Computed values

r2SCAN+D3(BJ) gives alpha-arsenic(II) sulfide (+5.4% shear deformation between [010] and [001]) an electron effective mass of 0.82 electron masses.

GGA-PBEsol predicts that L12 PtFe3 [Pm-3m] has a bulk modulus of 191 GPa.